DFT results

PBEsol gives the band of the rock of CH3 bonded to N (mixed with the antisymmetric deformation of CH3 bonded to N; the highest in wavenumber of 4 such; one mode per cell) at the reacting site after the step SiMe3(NMe2) → SiMe3* + NMe2* on α-quartz SiO2(0001), bare and siloxane-reconstructed (1.4 nm² cell) (remark: not checked against measurements; the product may have lower forms; rough, from few k-points) an infrared intensity per cell, sum of the two in-plane polarizations of 16 km/mol.
r²SCAN+rVV10 gives the band of the twist of SiH2 bonded to Cl and Ge (one mode per cell) at the reacting site after the step SiH3Cl(g) → SiH2Cl* + H* (at the two atoms of one dimer (bare Si and bare Ge)) on bare Si(001) slab with the (2×1) reconstruction (2.4 nm² cell) (remark: not checked against measurements; the product may have lower forms) an I_IR per cell (E ⊥ surface) of 1.4 km/mol.
r²SCAN+rVV10 gives the band of the bend of OH bonded to two Hf (the highest in wavenumber of 5 such; one mode per cell) at the reacting site before the step O-H* + MoO2Cl2 → O-MoO2Cl* + HCl on amorphous HfO2 with 6.7 OH per nm² (1.2 nm² cell) (remark: not checked against measurements; one small patch, and a learned potential made the glass) an I_IR per cell (E ⊥ surface) of 13 km/mol.
PBEsol predicts that the band of the Si-N stretch of NH2 bonded to Si (mixed with the motion of the slab's own bonds; 7 modes per cell) at the reacting site before the step N-H* + MoF6 → N-MoF5* + HF on β-Si3N4(0001) with 6.0 NH2 and 6.0 NH per nm² (1.5 nm² cell) (remark: not checked against measurements; other bonds also changed, which the equation doesn't show) has an I_IR per cell (E ⊥ surface) of 74 km/mol.